Calculated properties

Calculations on Ge3Te2I2 [R-3m] with r²SCAN+rVV10 yield a net magnetic moment μ of 0.00 Bohr magnetons per atom. Calculations on Li8Bi2Te (lithium bismuth telluride) [I4/mmm] with r²SCAN yield a calculated density of 4.53 g/cm^3, an energy above the convex hull of competing phases of 17 meV atom⁻¹ and an E_coh of 2.54 eV per atom.